Computed values

O-site F dopant in a-Ga₂O₃, at an O site originally bonded to Ga at 1.86 Å, Ga at 1.89 Å, Ga at 1.96 Å, Fermi level at the conduction band minimum, against ½F2 and ½O2; HISS (remark: a learned potential made the glass; not checked against measurements; one site in one model); formation energy (charge +1) 0.81 eV
amorphous gallium-zinc oxide (1:2 Ga:Zn), Zn atom (bonded to 4 O; 2.37 Å from the defect) at interstitial H (charge -1; as a hydroxyl; nearest metals Zn at 2.4 Å, Ga at 2.4 Å, Zn at 2.4 Å, Zn at 2.7 Å and Zn at 2.7 Å); r²SCAN (remark: not checked against measurements; a learned potential made the glass; metals trap two of the electrons, and in HSE06 such forms are almost never as stable as charge +1; without the cell's charged background, about 0.2 eV higher per unit of positive charge; with the core hole its sign may differ); initial-state Zn 1s binding-energy shift (relative to its element's mean in the defect-free film) -0.03 eV; initial-state Zn 1s binding-energy shift (relative to the same atom without the defect) -0.26 eV